Simulation summary

Q: What does HSE06 give for the (110) surface of AgSn4Se5 (space group I4/m) (6.5 Å film)?
A: The E_vac − EF is 4.62 eV.

Task: estimate the optB88-vdW result for the (101) surface of Sr4Ca3 (space group I4/mmm) (9.1 Å film).
Answer: density of electronic states g(E) within roughly 0.2 eV on either side of the Fermi level 1.331 states/eV per atom

Q: What does r²SCAN give for Ni on the Pd site (NiPd) (next to 8 Pd, 2 Pt and 2 Rh) in RhPtPd6 intermetallic (space group P4/mmm) (1/24 substitution) (remark: doubtful)?
A: The total magnetization of the cell is 15.98 μ_B.

Q: What does GGA-PBEsol give for a (010) slab of manganese zinc fluoride (MnZnF4) (space group P21/c) (4.8-Å-thick slab) (remark: not the ground state)?
A: The largest atomic spin magnetic moment is 4.000 μ_B.